r²SCAN+rVV10 gives Au_4 on clean TiN(100) (lowest heaped or upright form) a shortest Au-Au distance in the cluster of 2.51 angstrom, a nearest-neighbor distance to a surface N atom of 2.11 angstrom, a q<sub>B</sub>(cluster) of -1.22 e, a total Hirshfeld spin moment of the cluster of 0.0 Bohr magnetons and a cluster–substrate binding energy excluding the relaxation of the detached cluster (positive = bound) of 5.89 eV.